1. a-Y₂O₃ on a-SiO₂, O atom (bonded to 1 Si at 1.61 Å and 3 Y at 2.33 to 2.79 Å; at the interface) in a stack: r²SCAN ΔSCF on HSE06 geometries (remark: atoms' shifts narrowly missed their lab check; one small model of the interface) O 1s core-level shift with respect to the mean binding energy in the a-Y₂O₃ interior 2.25 eV
2. aqueous reaction HF + H8F2O5Si5 (SMILES F[Si]1(F)O[SiH2]O[SiH2]O[SiH2]O[SiH2]O1) → SiF3(OSiH2OSiH2OSiH2OSiH2OH), undissociated species, c = 1 mol/L, pure H2O as implicit solvent only: DLPNO-CCSD(T)/CBS//B3LYP-D4 plus ωB97M-V/SMD solvation (remark: checked against only a few measurements; the continuum hydrates HF too weakly) ΔG_rxn at 25 °C 8.0 kJ/mol
3. Ta-doped 2H-MoSe₂ (P63/mmc, 12.5% of Mo sites substituted, 2.0×10²¹ cm⁻³), ordered uncharged dopants in a bulk layered crystal, r2SCAN+rVV10-optimized lattice of the undoped material, spin-orbit effects ignored: TASK on r²SCAN+rVV10 geometries (remark: not checked against measurements) free-hole-to-acceptor ratio p/NA 1
4. an isolated pair of neutral Te and Cs atoms, lowest electronic state found, classical scattering by the repulsive part of the potential, by centre-of-mass energy: scalar-relativistic PBE0 (remark: not checked against measurements) elastic momentum-transfer cross section Qm at 100 eV 6.48 Å², elastic momentum-transfer cross section Qm at 300 eV 3.98 Å², elastic momentum-transfer cross section Qm at 1000 eV 2.18 Å², elastic momentum-transfer cross section Qm at 3000 eV 1.15 Å²
5. In-Ga-Zn oxide (amorphous, 2:1:1 metal atomic ratio), Ga atom (bonded to 4 O; 2.35 Å from the defect) at interstitial H (charge +1; as a hydroxyl; nearest metals Zn at 2.2 Å, Ga at 2.4 Å, Zn at 2.4 Å, In at 2.6 Å and In at 2.8 Å): r2SCAN meta-GGA (remark: such values missed their lab check; a learned potential made the glass) NQCC C_Q for Ga-71 16.7 MHz, asymmetry parameter η of the electric field gradient tensor 0.47
6. an isolated pair of neutral As and Lu atoms, lowest electronic state found, relative to the separate atoms: scalar-relativistic CCSD(T) (remark: not checked against measurements) pair interaction energy at an interatomic distance of 1.2 Å 73.88 eV, pair interaction energy at an interatomic distance of 1.3 Å 47.38 eV, pair interaction energy at an interatomic distance of 1.4 Å 30.54 eV, pair interaction energy at an interatomic distance of 1.5 Å 19.69 eV, pair interaction energy at an interatomic distance of 1.6 Å 12.44 eV, pair interaction energy at an interatomic distance of 1.8 Å 3.707 eV
7. CH₃CH(CH₃)NH₂* on Al-terminated θ-CuAl₂(001): r²SCAN+rVV10//rev-vdW-DF2 (remark: the same calculation in rev-vdW-DF2 missed its lab check on binding energies) Gibbs adsorption energy within the harmonic approximation at 200 °C and 10 Pa 0.03 eV, Gibbs adsorption energy within the harmonic approximation at 300 °C and 10 Pa 0.29 eV, Gibbs adsorption energy within the harmonic approximation at 400 °C and 10 Pa 0.54 eV
8. gaseous SiFClI2, name: chlorofluorodiiodosilane: binary-encounter-Bethe (BEB) theory on Hartree-Fock orbitals with an ωB97M-V threshold (remark: not checked against measurements) σ_ion (total, electron impact, 70 eV) 15.6 Å², σ_ion (total, electron impact, 100 eV) 14.7 Å², σ_ion (total, electron impact, 200 eV) 11.2 Å², σ_ion (total, electron impact, 500 eV) 6.38 Å², σ_ion (total, electron impact, 1000 eV) 3.82 Å²
9. clean RuAl(110), O atom (in C6H15O3Si; bonded to C and Si, and to Ru of the surface) of reacted Si(OEt)4 (split into C6H15O3Si (on Al and Ru) and C2H5O (on Al and Ru)), adsorbed at an areal density of 1.00/nm²: r²SCAN+rVV10 (remark: other products may be lower) internuclear distance of the oxygen-carbon bond 1.43 Å, internuclear distance of the oxygen-silicon bond 1.70 Å, oxygen–ruthenium bond distance to the surface 2.23 Å, height relative to the topmost heavy atom of the surface before adsorption 2.3 Å
10. the aqueous cleavage of the B-O bond of [B(OH)3-OSiH3]⁻ (a cluster model of borosilicate glass) by acid hydrolysis with H3O⁺, 3 further explicit waters, etchant at 1 mol/L, dissociative path: DLPNO-CCSD(T)/CBS//B3LYP-D4 plus ωB97M-V/SMD solvation (remark: this method missed its lab check) ΔG‡ at 25 °C (maximum rise in G from the reactants or any prior minimum) 35.3 kJ/mol, log10(k_Eyring/s⁻¹) per bond at 25 °C with 1 mol/L etchant 6.6
11. H/Ge(110), reaction SnH4(g) + H* → SnH3* + H2(g) (exchange with a surface group; the two bonds swap partners) at a surface Ge atom, lateral cell area of 1.36 nm²: RPBE//r²SCAN+rVV10 (remark: not checked against measurements; other bonds change too; the product isn't quite the equation's) backward barrier from the adsorbed products 1.38 eV
12. gas-phase reaction Al(CH3)2Cp → Al(CH3) + cyclo[CH(CH3)CHCHCHCH]: ωB97M-V//PBE0-D3(BJ) (remark: not checked against measurements) reaction enthalpy at 298 K 228.8 kJ/mol
13. amorphous SiO2 with 4.1 OH per nm², (1-ethyl-1,4-cyclohexadiene)(ethylbenzene)ruthenium adsorbed on a full inhibitor layer of bis(dimethylamino)dimethylsilane (bound by SiMe2(NMe2)2 + H* → SiC4H12N* + C2H7N; 2.1 per nm²), 1.45 nm² cell: transition-state theory on optB88-vdW//r²SCAN+rVV10 (remark: not checked against measurements; one patch of a glass that a learned potential made; the slab has a lower form; with estimated vibrations) Arrhenius desorption activation energy of the intact molecule at 250 °C 1.10 eV, base-10 logarithm of the rate constant for desorption of the intact molecule in s⁻¹ at 150 °C 6.0, base-10 logarithm of the rate constant for desorption of the intact molecule in s⁻¹ at 250 °C 8.5, base-10 logarithm of the rate constant for desorption of the intact molecule in s⁻¹ at 350 °C 10.2
14. rutile (TiO₂), Ti vacancy, charge 0, spin 1, about C1 symmetry, nucleus: O with 2 Ti at 1.80 Å, 2.49 Å from the atom with the most spin: r²SCAN on HSE06 geometries (remark: the state is in doubt; in a test radical the isotropic part was over 25% off the all-electron value) a_iso(¹⁷O) -1.35 MHz, axial component of the ¹⁷O hyperfine tensor, (A∥ − A_iso)/2 -1.54 MHz
15. ferroelectric orthorhombic HfO₂, N-for-O substitution, charge 0, spin 1/2, on the O site with 3 Hf at a mean 2.10 Å, about C1 symmetry, nucleus: Hf with 6 O at 2.04 to 2.23 Å and 1 N at 2.18 Å, 2.18 Å from the atom with the most spin: r²SCAN on HSE06 geometries (remark: the electron may be partly the host's own; the isotropic part lacks core polarization) isotropic hyperfine coupling constant of ¹⁷⁷Hf -19.6 MHz, dipolar ¹⁷⁷Hf hyperfine coupling constant T (A∥ = a_iso + 2T) -0.71 MHz
16. clean, flat (010) facet of CrB-structured ZrSi with Zr termination, termination with the outermost layer 0.67 Å above the (Si) layer beneath it, primitive surface unit cell: LAK + Boltzmann transport (remark: the same calculation in r2SCAN missed its lab check on pure metals) 1 - p (0 for a specular surface) 0.050, excess resistivity × film thickness per surface, thick-film limit, mean over current directions 1.76 μΩ cm nm, (ρ − ρ_bulk)·d per surface of a thick film, current parallel to [001] 2.41 μΩ cm nm, (ρ − ρ_bulk)·d per surface of a thick film, current parallel to [100] 1.12 μΩ cm nm, diffuse scattering fraction 1 - p before relaxation (0 for specular scattering) 0.059, (ρ_film − ρ0)·t/2 for a thick film with two identical, totally diffuse surfaces 35.02 μΩ cm nm